First-principles data

r2SCAN+rVV10 predicts that a free-standing (-201) film of 8 cation layers cut from θ (C2/m) Al2O3 (indexed on a 11.8 × 2.9 × 5.6 Å cell, bare) (remark: not checked against measurements) has a σ_surf along the 2.90 Å cell vector (tension-positive convention) of -4.10 N/m, a surface stress component perpendicular to the 2.90 Å axis (positive in tension) of -1.71 N/m and a shear surface stress abs(f_12) (axis 1 along the 2.90 Å lattice vector) of 0.00 N/m.